## LiSbSn (Cmc2$_1$, orthorhombic)
PET-OMat-S (machine-learned potential) results
volume: 26.2 Å³ per atom

## Pb3Si2GeC6 (P31m)
PET-MAD-S 1.6+D3(BJ) (machine-learned potential) results
energy of formation: 0.90 eV per atom